Calculated properties

Ga2Sb2Te5Se (P1), on the lattice of Ga2Al2Te5Se by PBEsol => D(E) averaged from about 0.2 eV below to about 0.2 eV above E_F 0.234 states/eV per atom
BaCaZn4As4 (No. 65) by PBEsol => D(E) averaged from about 0.2 eV below to about 0.2 eV above E_F 0.034 states/eV per atom
Fe4CoSn2 (R-3m) by PBEsol => D(E) averaged from about 0.2 eV below to about 0.2 eV above E_F 0.667 states/eV per atom, spin polarisation near the Fermi level -14.08 %, maximum site-projected spin moment 2.450 Bohr magnetons
SrNbPSe2 (No. 123) by HSE06 (remark: doubtful) => D(E) averaged from about 0.2 eV below to about 0.2 eV above E_F 0.241 states/eV per atom
LiCu8 (I4/mmm) by r²SCAN => D(E) averaged from about 0.2 eV below to about 0.2 eV above E_F 0.292 states/eV per atom, G_VRH 50.49 GPa, Young's modulus E in the Hill approximation 134.7 GPa, elastic stiffness c11 231.1 GPa, elastic stiffness c12 61.49 GPa, elastic stiffness c13 115.0 GPa
Ag9Au (No. 47) by MGGAC (remark: doubtful: the k-mesh, or the interpolation on it, may be too coarse) => D(E) averaged from about 0.2 eV below to about 0.2 eV above E_F 0.257 states/eV per atom
Co2Ga3 (No. 164) by LDA => D(E) averaged from about 0.2 eV below to about 0.2 eV above E_F 0.792 states/eV per atom
MoPdNi2Ge2 (P4mm), +3.6% shear strain between [110] and [001] by rMS-RPBEl => D(E) averaged from about 0.2 eV below to about 0.2 eV above E_F 0.824 states/eV per atom
NbSn2Se6 (No. 12) by rev-vdW-DF2 => D(E) averaged from about 0.2 eV below to about 0.2 eV above E_F 0.287 states/eV per atom
Mo3Hg (No. 223) by PBEsol => D(E) averaged from about 0.2 eV below to about 0.2 eV above E_F 0.523 states/eV per atom, G_VRH 65.59 GPa, Young's modulus E in the Hill approximation 180.6 GPa, elastic stiffness c11 400.5 GPa, elastic stiffness c12 165.7 GPa, elastic stiffness c44 43.49 GPa
TaRuNi4 (No. 216) by PBEsol => D(E) averaged from about 0.2 eV below to about 0.2 eV above E_F 1.105 states/eV per atom, spin polarisation near the Fermi level 0.08 %, G_VRH 129.4 GPa, Young's modulus E in the Hill approximation 334.3 GPa, elastic stiffness c11 431.4 GPa, elastic stiffness c12 185.6 GPa
CdPbPSb (I212121), on the lattice of CdPbAsSb by r²SCAN => D(E) averaged from about 0.2 eV below to about 0.2 eV above E_F 0.084 states/eV per atom